Ca2Zn3In5 [Ibam] by r2SCAN meta-GGA => orbital-resolved DOS at E$_F$ for Ca 3d (eV⁻¹ per Ca atom) 0.28, orbital-resolved DOS at E$_F$ for Zn 3d (eV⁻¹ per Zn atom) 0.008, orbital-resolved DOS at E$_F$ for In 5s (eV⁻¹ per In atom) 0.041, orbital-resolved DOS at E$_F$ for In 5p (eV⁻¹ per In atom) 0.33
Mn$_3$FeRh$_{12}$ [P4/mmm] by r2SCAN meta-GGA => maximum ρλ over the transport axes 10.5 ×10⁻¹⁶ Ω m², current spin polarisation P -4 %